Simulation summary

r2SCAN run on orthorhombic Ba3CaMoO7 (No. 63) finished: volume = 16.0 Å³ per atom
r2SCAN+rVV10 run on triclinic Cs3Nb2Cl15 (No. 2) finished: volume = 30.4 Å³ per atom
r2SCAN run on Hf2Nb5Pt (P4/mmm) finished: volume = 18.4 Å³ per atom
r2SCAN+rVV10 run on cubic NiGeSe (No. 198) finished: volume = 16.1 Å³ per atom